alpha-Al$_2$O$_3$ [R$\bar{3}$c], carbon substituting for aluminum, charge +2, spin 1/2, about C1 symmetry, nucleus: Al with 6 O at 1.83 to 1.97 Å, 1.86 Å from the atom with the most spin; PBEsol on HSE06 geometries; quadrupole coupling constant C$_Q$(²⁷Al): -2.47 MHz; Voronoi spin population of the atom: -0.004 electrons
wurtzite AlN, carbon substituting for nitrogen, charge 0, spin 1/2, about Cs symmetry, nucleus: Al with 4 N at 1.89 to 1.91 Å, 2.98 Å from the atom with the most spin; PBEsol on HSE06 geometries; quadrupole coupling constant C$_Q$(²⁷Al): 2.76 MHz; Voronoi spin population of the atom: 0.001 electrons
Si2N2O [Cmc21], Al on Si's site next to a vacancy of N, charge -1, spin 1/2, about C1 symmetry, nucleus: Al with 1 O at 1.73 Å and 2 N at 1.85 to 1.86 Å, part of the defect, 2.69 Å from the atom with the most spin; r2SCAN on HSE06 geometries; quadrupole coupling constant C$_Q$(²⁷Al): 6.78 MHz; Voronoi spin population of the atom: 0.095 electrons